First-principles data

## (10-10)-oriented Ni3Pt surface (No. 166), film thickness 6.8 Å
r2SCAN+rVV10 results
density of states within about 0.2 eV of the Fermi level: 0.853 states/eV per atom
spin polarisation near the Fermi level: -60.06 %
largest spin moment on one atom: 1.067 μB

## Pb2AlTaO6 (Fm-3m), neutral O interstitial, 30-atom cell, from the pure elements
DFT-HSE06 results
formation energy: 2.2 eV

## (0001)-oriented C40 chromium disilicide surface (No. 180), film thickness 12.6 Å
DFT-HSE06 results
electron affinity: 3.8 eV

## (11-20)-oriented ordered Ga0.4Al0.6P surface (No. 160), film thickness 7.7 Å
TPSS results
electron affinity: 4.2 eV

## ordered YNi2Sn0.5Ge1.5 (No. 115), Ge(i)^{0} center, 30-atom supercell
DFT-HSE06 results
density of states within about 0.4 eV of the Fermi level: 0.362 states/eV per atom

## MnIrCoAl (F-43m), (110) surface, 4.1 Å film
DFT-HSE06 results
remark: doubtful
net magnetic moment: 1.6 μB per atom

## LuY3La2O9 (No. 156), Lu(Y)^{0} center (site 2 of 3), 45-atom supercell
DFT-HSE06 results
calculated widest gap near the Fermi level: 5.501 eV
calculated gap between filled and empty levels: 5.501 eV

## (100)-oriented SnTa2 surface (No. 139), film thickness 8.8 Å
DFT-r2SCAN results
surface energy: 2.3 J/m²

## (100)-oriented BiIrS surface (No. 29), film thickness 12.3 Å
DFT-HSE06 results
electron affinity: 4.3 eV

## SnNbSe4 (No. 12), sheet, 1-layer
r2SCAN+D3(BJ) results
cleavage energy: 0.4 J/m²

## (100)-oriented magnesium acetylide surface (No. 136), film thickness 15.7 Å
DFT (LDA) results
ionization potential: 6.3 eV

## Ta2Zr4C5 (No. 12)
DFT (LDA) results
density of states within about 0.4 eV of the Fermi level: 0.284 states/eV per atom

## Ga3In3As4Sb2 (No. 6), V(In)^{0} center (site 3 of 3), 24-atom supercell
DFT-r2SCAN results
mean outward shift of the defect site's first shell of neighbours: -0.332 Å
largest shift of a host atom: 0.507 Å

## (010)-oriented VTi2Si3 surface (No. 38), film thickness 9.3 Å
DFT-r2SCAN results
mean distance to the nearest neighbour: 2.515 Å
distance between the film's outermost nuclei: 7.548 Å
shortest distance between two atoms: 2.385 Å

## Sn4Ir3, (10-11) film, slab thickness of about 7 Å
DFT-r2SCAN results
work function: 4.4 eV

## Ag3NaS2 (No. 227), V(S)^{0} center, relative to the pure elements, supercell of 24 atoms
DFT-r2SCAN results
formation energy: 2.0 eV

## CuCo2Hf3 (No. 123)
DFT-r2SCAN results
volume: 16 Å³ per atom

## ScHf2TaC4 (P2/m), neutral Sc-on-Ta antisite, 32-atom cell, from the pure elements
SevenNet-0 (machine-learned potential) results
formation energy: 0.6 eV

## (110)-oriented WSi surface (No. 129), film thickness 11.2 Å
rev-vdW-DF2 results
density of states within about 0.2 eV of the Fermi level: 0.458 states/eV per atom

## TlSbSe2 (No. 1), P(Se) center (site 1 of 8), 1 out of 16
DFT-PBEsol results
lattice constant a: 4.054 Å
lattice constant b: 8.929 Å
lattice constant c: 12.44 Å
mean distance from the doped site to its nearest neighbour: 2.536 Å
change in volume per atom: -1.660 %

## cadmium indium selenide (No. 42), Pb(In) center (site 2 of 2), 1 out of 8
DFT-r2SCAN results
substitution energy: 1.4 eV

## NaFeS2O8 (C2/m)
DFT-PBEsol results
remark: not the ground state
largest spin moment on one atom: 3.916 μB

## (010)-oriented TiInTlF6 surface (No. 8), film thickness 6.0 Å
DFT-r2SCAN results
electron affinity: 3.4 eV

## Mn3Fe2Ge3 (P63/mcm), Al substituting for Ge, 1 in 12
DFT-PBEsol results
density of states within about 0.4 eV of the Fermi level: 0.762 states/eV per atom
spin polarisation near the Fermi level: -41.62 %
net spin moment of the cell: 47.33 μB
largest spin moment on one atom: 2.954 μB

## CuIrBa2S5O (No. 8)
DFT (LDA) results
remark: doubtful: it includes the strain energy of another functional's geometry
energy of mixing from Ba2IrCuO6 and Ba2IrCuS6 in the I4/m structure: 47.05 meV/atom

## ZnCd3Mg2Te6 (No. 8)
DFT-r2SCAN results
formation energy: -0.7 eV per atom

## Co3Sc2Si (No. 194), Ge(Si) center, 1 out of 6
r2SCAN+rVV10 results
substitution energy: 0.6 eV

## (110)-oriented ordered CdS0.75Se0.25 surface (No. 31), film thickness 10.9 Å
MACE-MPA-0 (machine-learned potential) results
surface energy: 0.3 J/m²

## RuSrSi3 (No. 107)
PET-OMAD-S (machine-learned potential) results
volume: 18 Å³ per atom

## (100)-oriented La4SrTe5 surface (No. 139), film thickness 9.1 Å
AM05 results
calculated band gap: 0.0 eV

## Ca4GeS5 (No. 79)
PET-OMat-S (machine-learned potential) results
lowest optical phonon at the zone centre (negative if imaginary): 65.77 cm⁻¹

## (110)-oriented CrTa3 surface (No. 123), film thickness 8.9 Å
MS0 results
work function: 4.6 eV